DFT results

Compound  Symmetry  Theory  Average electron effective mass [m₀]
rhombohedral Ca₂HgO₃ (calcium mercury oxide)  R3̄m  LDA  0.77